Hg3Te4Zn [I-42m] by optB88-vdW → calculated energy gap 0.00 eV
CoFeTa4 [I422], +3% shear strain between [110] and [001] by hybrid DFT (HSE06) → DOS near E_F (about ±0.2 eV) 0.652 states/eV per atom, ΔE vs. the undeformed cell 2.912 meV atom⁻¹, tangential stress 2.026 GPa
RuSiY [P4/nmm] by DFT (r2SCAN) → density 6.294 g/cm3, mean nearest-neighbor separation 2.603 Å, lattice parameter a 4.206 Å, lattice constant c 6.505 Å, Ru-site bond length averaged over the 4 nearest neighbours 2.428 Å
Zr3MnO [Pm-3m], -3% uniaxial strain along [110], other dimensions held by CHGNet 0.3.0 (machine-learned potential) → wavenumber of the lowest-lying optical phonon at the Brillouin zone centre (negative if imaginary) 71.97 1/cm
GaNZr2 [C2/m] by DFT (r2SCAN) → volume per atom 16.1 A^3/atom
AlGa2Rh3 [P4/mmm] by DFT (PBEsol) → DOS near E_F (about ±0.2 eV) 0.389 states/eV per atom, G_VRH 81.86 GPa, VRH-averaged elastic modulus E 217.6 GPa, elastic constant C11 299.5 GPa, elastic constant C12 168.6 GPa, elastic constant C13 169.7 GPa
SSeTeZn3 [Cm], +2.25% shear strain between [001] and [010] by DFT (LDA) → calculated E_g (direct) 1.055 eV
NbS3TeW [P3m1] by rVV10 → elastic constant C33 66.06 GPa, elastic constant C44 8.95 GPa, Hill-averaged Poisson ratio 0.281
Co2La2NiRh [C2/m] by DFT (r2SCAN) (remark: doubtful: it relaxed to a cell whose proportions differ from the given one's by over 8%) → net magnetization 0.41 μB per atom
Mg4PbSeTe4 [I4/mmm], at 4 GPa by HISS+SOC → calculated energy gap 0.97 eV
Cu2NiO4Si [P2/m] by AM05+U → net magnetization 0.25 μB per atom
ZrAgGa [P-6m2] by DFT (LDA) → DOS near E_F (about ±0.2 eV) 0.656 states/eV per atom, mean magnitude of the group velocity on the Fermi surface 3.931 10⁵ m/s
AlBiF6 [R-3] by DD-RSH-CAM → calculated energy gap 9.96 eV
Sr2Zr3O8 [C2/m] by DFT (r2SCAN) → hole eff. mass (directional harmonic avg.) 2.255 mₑ, frequency of the highest optical mode at Γ in the computed cell 646.4 1/cm
calcium peroxide [Immm], at 10 GPa by vdW-DF-cx → volume per atom 11.7 A^3/atom
Pt3S2Se2Te2 [P3m1] by r2SCAN+D3(BJ) → volume per atom 21.2 A^3/atom
Al3Ti4 [P6/mmm] by PET-MAD-S 1.6 (machine-learned potential) (remark: without LO-TO splitting) → highest Γ-point phonon frequency 488 1/cm
tetragonal molybdenum monoboride, -0.8% biaxial strain in the (100) plane by MACE-MPA-0 (machine-learned potential) → ΔE vs. the undeformed cell 2.738 meV atom⁻¹, direction-averaged in-plane stress σ_ip (positive for tension) -5.307 GPa
CdHg6Se7 [R3m] by DFT (PBEsol) → ΔE_f -0.26 eV atom⁻¹
SiGe [P63/mmc] by GFN1-xTB (tight binding) → DOS near E_F (about ±0.2 eV) 0.475 states/eV per atom, mean magnitude of the group velocity on the Fermi surface 6.499 10⁵ m/s, energy relative to zinc blende 367.5 meV atom⁻¹
HfS2Se2V [P2/m] by HSE06+D3(BJ) → net magnetization 0.17 μB per atom
SrO2 [Immm], on the lattice of CaO2 by optB88-vdW → wavenumber of the lowest-lying optical phonon at the Brillouin zone centre (negative if imaginary) 246.4 1/cm
ClF6K [R-3] by DFT (r2SCAN) (remark: doubtful: two programs disagree under PBEsol) → wavenumber of the lowest-lying optical phonon at the Brillouin zone centre (negative if imaginary) 65.52 1/cm
NiRhTi6 [Pm-3] by DFT (PBEsol) → calculated energy gap 0.00 eV
zinc gallate spinel, at 3 GPa by DFT (r2SCAN) → volume per atom 10.2 A^3/atom
HfMoNiSi2 [I-4m2] by DFT (PBEsol) → volume per atom 14.8 A^3/atom
3R-MoS2 [R3m], -1.5% uniaxial strain along [11-20] by DFT (LDA) → ΔE vs. the undeformed cell 2.895 meV atom⁻¹, uniaxial stress (+ tensile, − compressive) -3.582 GPa
MoS3Sn2Te3 [P3m1] by rVV10 (remark: without LO-TO splitting) → highest Γ-point phonon frequency 320 1/cm
magnesium telluride [Pmmn] by PET-OMat-S (machine-learned potential) → κ_l,avg (300 K) 3.014 W/mK, average lattice thermal conductivity of the isotopically pure crystal at 300 K 3.085 W/mK
AgCo4CuNi6 [I4/mmm] by DFT (r2SCAN) → net magnetization 0.95 μB per atom
Hg5SSeTe3 [R3m], +2% uniaxial strain along [0001] by DFT (r2SCAN) → volume per atom 32.6 A^3/atom
Cl2F2PdRb2 [Pmm2] by optB88-vdW (remark: doubtful) → hole eff. mass (directional harmonic avg.) 2.224 mₑ